Computed values

At the ωB97M-V//r2SCAN+rVV10 level, HCOOH on the bare MgO(100) surface (coverage 0.71 per nm², reacted: split into CHO2 (on Mg) and H (on O), 1 O-H bond opened) (remark: other products may be lower) shows a reactive adsorption energy from the gas (negative if exothermic) of -1.59 eV. According to rev-vdW-DF2, (dimethylamino)silane on clean Ti(0001) (coverage 0.84 per nm², reacted: split into SiC2H6N (on Ti) and 3 × H (on Ti), 3 Si-H bonds opened) (remark: the same calculation in r2SCAN+rVV10 missed its lab check; the program warned about an electronic state) has a reactive adsorption energy from the gas (negative if exothermic) of -4.79 eV. According to rev-vdW-DF2//r2SCAN+rVV10, pyridine adsorbed on Si(100)-(2×1), with one F on each dimer atom (coverage 0.85 per nm², reacted: its N on 1 Si, 1 of its C on 1 Si, inserted into a surface bond, and in the surface 1 Si-Si bond opened) (remark: not checked against measurements; other products may be lower) has a reactive adsorption energy from the gas (negative if exothermic) of -0.55 eV. According to r2SCAN+rVV10, MoO2Cl2 adsorbed on bare rutile-phase TiO2(110) (coverage 0.87 per nm², reacted: split into MoO2Cl (on O and Ti) and Cl (on Ti), 1 Mo-Cl bond opened) (remark: not checked against measurements; depends on the slab's thickness; other products may be lower) has a reactive adsorption energy from the gas (negative if exothermic) of -1.99 eV. According to RPBE, adsorption of HBr on Ta-terminated θ-TaN(0001) (bare) (coverage 1.12 per nm², reacted: split into Br (on Ta) and H (on Ta), 1 Br-H bond opened) (remark: the same calculation in r2SCAN+rVV10 missed its lab check; the surface is metastable, as it has a lower form; other products may be lower) has a reactive adsorption energy from the gas (negative if exothermic) of -3.60 eV. According to RPBE-D3//r2SCAN+rVV10, Ta(NMe2)5 adsorbed on bare α-Al2O3(0001) (coverage 0.73 per nm², reacted: split into TaC8H24N4 (on Al and O) and C2H6N (on Al), 1 Ta-N bond opened) (remark: not checked against measurements; other products may be lower) has a reactive adsorption energy from the gas (negative if exothermic) of -4.02 eV. According to vdW-DF2, SF6 adsorbed on the bare (111) facet of Ir (coverage 0.98 per nm², reacted: split into SF3 (on Ir) and 3 × F (on Ir), 3 S-F bonds opened) (remark: the same calculation in r2SCAN+rVV10 missed its lab check; other products may be lower) has a reactive adsorption energy from the gas (negative if exothermic) of -2.38 eV. At the r2SCAN+rVV10 level, HfF4 on O-capped TiN(111), one full O layer on the next layer's N sites (coverage 1.08 per nm², reacted: split into HfF3 (on O and Ti) and F (on Ti), 1 Hf-F bond opened) (remark: not checked against measurements; an idealized termination; other products may be lower) shows a reactive adsorption energy from the gas (negative if exothermic) of -1.79 eV. According to rev-vdW-DF2, CH3 on Ru(0001)-(1×1)-H with H in fcc hollow sites (coverage 0.99 per nm², reacted: CH4 (with H from the surface, unbound)) (remark: not checked against measurements; other products may be lower) has a reactive adsorption energy from the gas (negative if exothermic) of -2.10 eV. According to rev-vdW-DF2//r2SCAN+rVV10, SiH4 on clean β-Si3N4(0001) (coverage 0.67 per nm², reacted: split into SiH3 (on N and Si) and H (on Si), 1 Si-H bond opened) (remark: not checked against measurements; the surface is metastable, as it has a lower form; other products may be lower) has a reactive adsorption energy from the gas (negative if exothermic) of -3.66 eV. According to ωB97M-V//r2SCAN+rVV10, ZrCl4 adsorbed on bare β-Ga2O3(010) (coverage 0.73 per nm², reacted: split into ZrCl3 (on Ga and O) and Cl (on Ga), 1 Zr-Cl bond opened) (remark: not checked against measurements; the surface is metastable, as it has a lower form; other products may be lower) has a reactive adsorption energy from the gas (negative if exothermic) of -4.60 eV. At the rev-vdW-DF2//r2SCAN+rVV10 level, MeSO3H adsorbed on dried amorphous SiO2, with strained, exposed Si and 1.4 free OH per nm² (coverage 0.69 per nm², reacted: split into CH3SO3 (on Si) and H (on O), 1 O-H bond opened) (remark: the same calculation in r2SCAN+rVV10 missed its lab check; one small patch, and a learned potential made the glass; the surface is metastable, as it has a lower form; other products may be lower) shows a reactive adsorption energy from the gas (negative if exothermic) of -2.72 eV.